Q: What does MACE-MPA-0 (machine-learned potential) give for Au2BiScO4 in P-3m1 (remark: without LO-TO splitting)?
A: The maximum zone-center phonon frequency (no LO-TO splitting) is 612 1/cm.